First-principles data

B on Si's site near the interface of SiO2 on Si0.75Ge0.25(001) strained to Si, 1.1 Å into the amorphous SiO2 from interface 1, at a site bonded to 4 O | r2SCAN meta-GGA (remark: one site in one model; shallow levels aren't counted) | stable charge from the valence band maximum to the conduction band minimum of Si0.75Ge0.25: -1 e